Simulation summary

compound & theory & remark & result \\
\hline
cubic FeCo(110)/W(110) [Im-3m] interface & r²SCAN+rVV10 & - & work of separation 5.43 J/m²; shortest distance across 2.54 Å; contact potential 0.18 eV \\
amorphous Hf0.7Ti0.3O2 on Si3Ge & r²SCAN with hybrid band edges & a learned potential made the glass; this method failed its lab check & electron barrier 0.998 eV; hole barrier 3.378 eV \\